Calculated properties

r²SCAN run on EuPdP (space group P6_3/mmc), neutral palladium vacancy (V_Pd), Pd-rich conditions finished: defect formation enthalpy ΔH_f = 1.36 eV